Computed values

Ru2CoAl3 in P-3m1, trigonal was studied in rev-vdW-DF2, where its calculated electronic band gap equals 0.00 eV. Within HSE06@PBE, Na2H2SbCl in Pm (at 1 GPa) is found to have a calculated electronic band gap of 1.05 eV. Within DFT (PBEsol), Hf3TiN4 in C2/m, monoclinic (+1.5% equibiaxial strain in (010), other strain components zero) is found to have a calculated electronic band gap of 0.00 eV. Within DFT (PBE), TiNi2Zn in Pmmm, orthorhombic is found to have a calculated electronic band gap of 0.00 eV. Within DFT (PBE), NiZnAl2 in P21/m, monoclinic (+1% equibiaxial strain in (010)) is found to have a calculated electronic band gap of 0.00 eV. ScAlN2 in Cm was studied in HSE06 hybrid DFT, where its calculated electronic band gap equals 4.20 eV. Within r2SCAN meta-GGA, Ga4NPAs2 in R3m, rhombohedral is found to have a calculated electronic band gap of 0.00 eV. Within DFT-LDA, GaAl2As3 in P3m1, trigonal is found to have a calculated electronic band gap of 1.15 eV.